Simulation summary

ωB97M-V/SMD//B3LYP-D4 gives the intermediate in the aqueous cleavage of the Si-H bond of SiH-H on an edge of a ten-atom cage cut from silicon and capped with H, as on a (100) face (a cluster model of silicon) by water (helped by NH3) (3 further explicit waters, etchant at 1 mol/L, associative path; at this point: adduct) a Si-H Wiberg bond order (bond to the leaving group) of 0.90, an intrinsic atomic orbital charge on the central Si of 0.61 e, an intrinsic atomic orbital charge on the leaving H of -0.16 e and a Si-O Wiberg bond order (new bond) of 0.43.